| Formula | Symmetry | Case | Functional | Remark | Result |
|---|---|---|---|---|---|
| Mo4Ta | #87 | - | DFT (r2SCAN) | - | density of states within about 0.2 eV of the Fermi level 0.449 states/eV per atom |
| Hg6S3Se2Te | #157 | on the lattice of Cd6S3Se2Te | M06-2X | - | theoretical band gap 2.42 eV |
| TaPd2Pt | P4/mmm | - | DFT-LDA | - | elastic constant C13 226.4 GPa; elastic constant C33 365.7 GPa; elastic constant C44 88.46 GPa; Poisson's ratio (Hill average) 0.368; longitudinal speed of sound in a polycrystal 4.856 km/s; transverse speed of sound in a polycrystal 2.221 km/s |
| SrP | #12 | - | hybrid DFT (HSE06) | - | density of states within about 0.4 eV of the Fermi level 0.365 states/eV per atom |
| BiTi2 | #139 | +3% biaxial strain in the (100) plane | hybrid DFT (HSE06) | - | volume 20.3 Å³ per atom |
| Al2Ga3N4P | #160 | -1% biaxial strain in the (10-10) plane | DFT (r2SCAN) | - | lowest optical phonon at the zone centre (negative if imaginary) 69.91 cm⁻¹ |
| NiZr2Y | #99 | - | DFT (r2SCAN) | - | lattice constant a 3.248 Å; lattice constant c 8.262 Å; density 6.288 g/cm³; mean distance to the nearest neighbour 2.878 Å |
| Ag4TeSe5 | #87 | - | WC | - | density of states within about 0.2 eV of the Fermi level 0.447 states/eV per atom |
| Ti3HfN4 | #47 | - | DFT (r2SCAN) | - | volume 10.1 Å³ per atom |
| Mo2Ge | #129 | - | DFT (r2SCAN) | - | density of states within about 0.2 eV of the Fermi level 0.745 states/eV per atom |
| Sn2ZrHfS8 | #12 | - | HISS | - | theoretical band gap 1.16 eV |
| SnK2H6 | #225 | - | DFT (r2SCAN) | - | volume 15.4 Å³ per atom |
| GaSc2P | #166 | - | WC | - | theoretical band gap 0.00 eV |
| Al3Cd3SbAs2Se3 | #8 | - | DFT (r2SCAN) | - | volume 26.5 Å³ per atom |
| GaAlAsSb | R3m | - | PET-OMat-S (machine-learned potential) | - | lowest optical phonon at the zone centre (negative if imaginary) 52.63 cm⁻¹ |
| NbLaSe4 | #13 | - | WC | - | theoretical band gap 0.48 eV |
| In3AuCo | #156 | at 9 GPa | DFT (r2SCAN) | - | resistivity at 300 K 8.2 μΩ cm |
| Co4Sb3AsS4 | P1 | - | MS1 | - | energy of mixing from CoAsS and CoSbS in the Pca21 structure 17.55 meV/atom |
| SnSrBr6 | #225 | - | DFT (PBEsol) | - | mean electron mass 0.31 electron masses |
| Ga2Ag2STe3 | #5 | at 1.5 GPa | DFT-LDA | without LO-TO splitting | top optical phonon 334 cm⁻¹ |
| B4PAsSb2 | #160 | - | DFT (PBEsol) | - | transverse speed of sound in a polycrystal 4.408 km/s; elastic Debye temperature 583.7 K |
| AlGa3As3Sb | #160 | - | DFT (r2SCAN) | - | lattice constant a 4.095 Å; lattice constant c 40.15 Å; density 4.979 g/cm³; mean distance to the nearest neighbour 2.475 Å |
| In2Al2As3Bi | #160 | - | PET-MAD-S 1.6 (machine-learned potential) | - | volume 27.6 Å³ per atom |
| Sn2Zn4AuCuCa2 | #38 | - | DFT (PBEsol) | - | volume 20.2 Å³ per atom |